First-principles data

DFT-HSE06 gives Sr2YbTaO6 (strontium ytterbium tantalum oxide) (P21/c) a theoretical band gap of 5.15 eV.
DFT-r2SCAN predicts that NaTiSe2 (sodium titanium selenide) (R-3m) has a volume of 21.2 Å³/atom.
r²SCAN+DMFT at 600 K with a fixed double counting, paramagnetic gives Co4Rh5Be3 (P4/mmm) (double counting: fixed, bands: r2scan, kelvin: 600) a paramagnet's gap by DMFT of 0.0 eV, a paramagnet's largest lasting local moment along one axis by DMFT of 0.88 μB and a largest instantaneous local moment along one axis by DMFT of 1.67 μB.
DFT-HSE06 gives CaOs2O6 (calcium osmium oxide) (Pnma) a theoretical least direct gap of 1.62 eV.